optB88-vdW predicts that KNiIrCl6 [P312] has a largest spin moment on one atom of 1.423 μB.

r2SCAN+rVV10 predicts that a (11-20)-oriented rhombohedral CoCu5Ni2 surface [R3m] (5.0 Å thin film) (remark: doubtful: it includes the strain energy of another functional's geometry) has a surface energy of 2.40 J/m2.

r2SCAN+D3(BJ)-ATM+SOC predicts that a sheet of tetragonal Pd5SnTe2 [I4/mmm] (1L nanosheet) has a cleavage energy of 0.47 J/m2.

v2-sregTM gives a (100)-oriented tetragonal CoCuPt2 surface [I4/mmm] (3.8 Å thin film) a work function of 5.25 eV.